formula & case & functional & remark & result \\
\hline
OH-terminated amorphous SiO$_{2}$ (4.1 OH nm⁻²) & reaction O-H* + O-Pd(acac)* → (O)2Pd* + Hacac (later ligand exchange; following O-H* + Pd(acac)2 → O-Pd(acac)* + Hacac; the grafted Pd is bonded to one O and one OH of the surface), 1.45 nm² cell & HSE06-D3(BJ)//r2SCAN+rVV10 & r2SCAN+rVV10 missed its lab check on barriers; may be largely strain; one patch of a glass that a learned potential made; the path ends above the lowest product, and the step's own rise may be far lower & overall barrier (largest rise from any state to a later one, desorption included) 3.57 eV \\
the aqueous cleavage of the Ge-O bond of GeH(SiH3)2-OH (a cluster model of SiGe) by acid hydrolysis with H3O⁺ & 3 further explicit waters, etchant at 1 mol/L, associative path & LC-ωPBE-D3(BJ)/SMD//B3LYP-D4 & this method missed its lab check & Gibbs energy of the reactant complex relative to the separated reactants (25 °C) 21.5 kJ/mol; Gibbs energy of the intermediate relative to the separated reactants (adduct, 25 °C) 26.6 kJ/mol; Gibbs energy of the second transition state relative to the separated reactants (Ge-O breaks and H transfer, 25 °C) 23.7 kJ/mol; Gibbs energy of the product complex relative to the separated reactants (25 °C) 21.3 kJ/mol \\
SiH$_{3}$N(CH$_{3}$)$_{2}$ adsorbed on the Si-terminated NiSi$_{2}$(111) surface precovered with 15.6 Si atoms/nm² & 1.15 nm² cell & rev-vdW-DF2 & the surface itself rearranges; the layer rearranges into a lower form than its reference & shortest bond from adsorbate N to surface Si 1.98 Å; C-N bond length within the adsorbate 1.50 Å; N-Si bond length within the adsorbate 1.84 Å; longest Si-H bond length within the adsorbate 1.49 Å \\
hydroxylated α-Al2O3(0001), with 15.3 bridging OH per nm² & reaction O-H* + O-SiH2Cl* → (O)2SiH2* + HCl (later ligand exchange; following O-H* + SiH2Cl2 → O-SiH2Cl* + HCl; the grafted Si is bonded to one O of the surface), 1.37 nm² cell & RPBE//r2SCAN+rVV10 & not checked against measurements & reaction energy (to the separated products, at the best site found) 0.41 eV \\